{"compound": "Al2GaB2P5", "space_group": "Cm", "method": "AM05", "ΔH_mix relative to Al3B2P5 (Imm2) and Ga3B2P5 (Imm2) [meV/atom]": -1.142}